First-principles data

Formula	Space group	Functional	Remark	HSE06 hole injection barrier from GaAs [eV]	HSE06 barrier min(Φ_e, Φ_h) for injection from GaAs at the most stable surface [eV]
MoGaO3(22-1)	C2/c, no. 15	band alignment (HSE06, as a correction to r2SCAN+U)	about 1.3 eV less on a face of like energy	0.33	0.33